First-principles data

| Crystal | Space group | Case | experiment | Functional | Remark | Result |
|---|---|---|---|---|---|---|
| Mo4S6TeSe | P1 | - | - | HSE06+D3 | - | volumetric mass density 5.719 g/cm3; nearest-neighbor distance averaged over all atoms 2.415 Å; lattice constant a 6.373 Å; b 6.373 Å; c 6.702 Å; mean Te–neighbor distance (3 nearest neighbors) 2.679 Å |
| WLiRbO4 | I-4, tetragonal | - | - | r²SCAN | - | electron effective mass 0.68 m₀ |
| α-PbO2-type GeO2 | - | Li_Ge, 1 in 8 | undoped GeO2 (rutile, P42/mnm): band gap 4.68 eV | r2SCAN+rVV10 | - | calculated width of the largest electronic gap close to E_F 2.427 eV; calculated energy gap between occupied and unoccupied states 0.000 eV |
| Mo2SSe2Te | C2/m | - | - | HSE06+D3 | - | calculated smallest valence-to-conduction band gap at the same k-point 1.740 eV |
| AlZr5Sb3 | P63/mcm, hexagonal | V_Al^{0}, 36-atom cell | - | HSEsol | - | near-Fermi-level density of states (DOS, window half-width ≈ 0.4 eV) 0.446 states/eV per atom |
| Bi2SrLi4 | R-3m, rhombohedral | (11-20)-oriented surface, 4.8 Å film | - | r²SCAN | - | CBM depth below vacuum 2.49 eV |
| Ag3SiTe4 | Pmn21 | - | - | MACE-MPA-0 (machine-learned potential) | - | formation energy -0.11 eV atom⁻¹ |
| Ca3PtAl3Sn2 | P-62m | (10-10) surface, 6.3 Å film | - | DFT-LDA | doubtful | near-Fermi-level density of states (DOS, window half-width ≈ 0.2 eV) 0.839 states/eV per atom |
| ScLaC | Pmmn, orthorhombic | Sc_i^{0}, 36-atom cell, from the pure elements | - | r²SCAN | - | formation energy E_f 1.14 eV |
| ordered Hf0.5Zr3.5FeNiAs2 | Cm, monoclinic | - | - | HSE | - | calculated band gap 0.00 eV |
| ordered In0.125Ga0.875P0.625As0.375 | Cm, monoclinic | - | - | r²SCAN | - | formation energy -0.47 eV atom⁻¹ |
| Ca6Cu2PdAu3 | Cmmm | - | - | HSEsol | - | near-Fermi-level density of states (DOS, window half-width ≈ 0.4 eV) 0.491 states/eV per atom; energy relative to the composition-weighted average of Ca2PdAu and Ca2CuAu in their P4/mmm forms -2.392 meV atom⁻¹ |
| Zr3RhGa5 | P-62m | - | - | r²SCAN | - | lattice constant a 6.642 Å; c 4.048 Å; volumetric mass density 7.786 g/cm3; nearest-neighbor distance averaged over all atoms 2.622 Å; shortest interatomic contact 2.556 Å |
| CuIr3 | C2/m, monoclinic | V_Ir^{0} (next to 4 Cu and 8 Ir), 36-atom cell, Ir-rich | - | GGA-PBEsol | - | formation energy E_f 2.04 eV |
| LaMgSi2 | I41/amd, tetragonal | (1 1 0)-oriented surface, 6.0 Å film | - | r²SCAN | - | calculated band gap 0.00 eV |
| NiFe8Y3 | R-3m, rhombohedral | V_Y^{0} (20-fold site), 36-atom cell | - | GGA-PBEsol | - | near-Fermi-level density of states (DOS, window half-width ≈ 0.4 eV) 1.125 states/eV per atom; near-E_F spin polarization -26.14 %; net spin magnetic moment per cell 48.13 μ_B; highest spin moment of any atom 2.351 μ_B |
| ZrZn2F8 | C2/m, monoclinic | (0 0 1)-oriented surface, 8.5 Å film | - | HSE | - | nearest-neighbor distance averaged over all atoms 1.984 Å; separation of the film's two opposite outermost atomic planes 6.880 Å; shortest interatomic contact 1.915 Å |
| ordered In0.25Al0.75As0.5Sb0.5 | R3m, rhombohedral | (11-20)-oriented surface, 4.3 Å film | - | r2SCAN+D3(BJ)-ATM | - | CBM depth below vacuum 3.63 eV |
| Sc6MnGa5 | Immm | (001) surface, 13.9 Å film | - | HSE | - | near-Fermi-level density of states (DOS, window half-width ≈ 0.2 eV) 0.256 states/eV per atom |
| YAgSn | - | (10-10) film, about 8 Å thick, with Zn for the outermost Ag | - | vdW-DF-C09 | - | near-Fermi-level density of states (DOS, window half-width ≈ 0.2 eV) 0.643 states/eV per atom |
| Mo2Ti2NbS10 | Cm, monoclinic | V_S^{0} (site 4 of 10), 30-atom cell | - | HSE12s | - | near-Fermi-level density of states (DOS, window half-width ≈ 0.4 eV) 0.233 states/eV per atom |
| Hf5Si4 | P-31m, trigonal | V_Si^{0} (8-fold site), 54-atom cell, Si-rich | - | r²SCAN | - | formation energy E_f 0.75 eV |
| 1T-TiS2 | P-3m1, trigonal | Br_S, 12.5% Br | undoped TiS2 (P-3m1): band gap 0.2 eV (approximate, degenerate semiconductor) | r2SCAN+D3(BJ) | - | calculated width of the largest electronic gap close to E_F 0.408 eV; calculated energy gap between occupied and unoccupied states 0.000 eV |
| Pt4Ru5 | I4/mmm, tetragonal | (1 0 0)-oriented surface, 8.1 Å film | - | r²SCAN | - | surface energy 2.75 J/m^2 |
| LaIn2S4 | Cmmm | - | - | r²SCAN | - | V/N 24.6 A^3/atom |
| Zn2PdPt5 | Pbam, orthorhombic | Cd_Zn, 1 in 8 | - | r²SCAN | - | lattice constant a 5.515 Å; b 11.05 Å; c 3.912 Å; average distance from the dopant site to its 12 nearest neighbors 2.810 Å; relative change in volume per atom 1.145 % |
| Rh2MgCaGe2 | C2/m, monoclinic | V_Mg^{0}, 24-atom cell, from the pure elements | - | PET-MAD-S 1.6 (machine-learned potential) | - | formation energy E_f 1.57 eV |
| Hf2TaSSe5 | - | sheet | - | BEEF-vdW | - | near-Fermi-level density of states (DOS, window half-width ≈ 0.4 eV) 0.353 states/eV per atom |
| In2CuPd5 | Pbam, orthorhombic | - | - | r²SCAN | - | near-Fermi-level density of states (DOS, window half-width ≈ 0.4 eV) 0.346 states/eV per atom |
| Ga2PSb | I-42d | (110) surface, 4.1 Å film | - | HSE | - | calculated smallest valence-to-conduction band gap at the same k-point 2.276 eV |
| Ba5P4 | Cmce, orthorhombic | Te_P (next to 1 P), 1 in 16 | - | HSE | - | calculated width of the largest electronic gap close to E_F 1.520 eV; calculated energy gap between occupied and unoccupied states 0.000 eV |
| PdHF6 | C2/m, monoclinic | V_F^{0} (2-fold site), 32-atom cell | - | HSEsol | - | near-Fermi-level density of states (DOS, window half-width ≈ 0.4 eV) 0.257 states/eV per atom |